Within r2SCAN, monoclinic Mg2InIrTeO8 [C2] is found to have a net magnetic moment μ of 0.00 μB per atom. AgInGe2O6 [C2/c] was studied in HSE06, where its net magnetic moment μ equals 0.00 μB per atom. NaTaS2 [P-6m2] was studied in r2SCAN, where its net magnetic moment μ equals 0.00 μB per atom. Within r2SCAN, monoclinic MgBe4Al2Ge2N8 [P2/c] is found to have a net magnetic moment μ of 0.00 μB per atom. Within HSE06, Ca6MnO8 [Fm-3m] (remark: the magnetic order is undecided) is found to have a net magnetic moment μ of 0.00 μB per atom. Y2Ir6B [Fm-3m] was studied in r2SCAN, where its net magnetic moment μ equals 0.00 μB per atom. BeCN2 [P-3c1] was studied in r2SCAN, where its net magnetic moment μ equals 0.00 μB per atom. Within HSEsol, triclinic Zn30OTe23S6 [P1] is found to have a net magnetic moment μ of 0.00 μB per atom. Mg3In2Sn3As8 [P-42m] was studied in r2SCAN+rVV10, where its net magnetic moment μ equals 0.00 μB per atom. Within r2SCAN, rhombohedral InAl3O6 [R3] is found to have a net magnetic moment μ of 0.00 μB per atom. Ba2ZnS3 [Pnma] was studied in HSE06, where its net magnetic moment μ equals 0.00 μB per atom. rhombohedral Sr3Pt2 [R-3] was studied in r2SCAN+rVV10, where its net magnetic moment μ equals 0.00 μB per atom.